When AlGa3P2As2 (#8) (pressurized to 3 GPa) is calculated with PBEsol+D3, the volume is 20.7 Å³ per atom.

We ran HSE on BaSrSnO4 (Cmcm) and found that its density is 6.195 g/cm³, its mean distance to the nearest neighbour is 2.188 Å, its lattice constant a is 5.809 Å, its lattice constant b is 12.94 Å, its lattice constant c is 5.813 Å and its mean distance from the Ba site to its first shell of neighbours is 2.527 Å.

When Mo2CrRuN4 (P-3m1) is calculated with optB88-vdW, the computed band gap is 0.00 eV.

When PtAuSb2 (#164) is calculated with r²SCAN, the volume is 22.5 Å³ per atom.

When HfZr3Se12 (#8) (under uniaxial strain of +3% in the [010] direction) is calculated with r2SCANh, the computed smallest direct gap is 1.637 eV.

We ran GGA-PBEsol on MoCo3Si4 (#146) (biaxially strained by +0.5% in the (0001) plane) and found that its density of states within about 0.2 eV of the Fermi level is 0.759 states/eV per atom, its energy relative to the unstrained cell is 0.604 meV/atom and its mean in-plane stress, positive in tension is 1.644 GPa.

We ran DFT-LDA on Ga3InAs4 (P3m1) and found that its volume is 23.5 Å³ per atom.

We ran r2SCAN-L on SrNiGe3 (#107) (remark: doubtful: it includes the strain energy of another functional's geometry) and found that its formation energy is -0.43 eV per atom.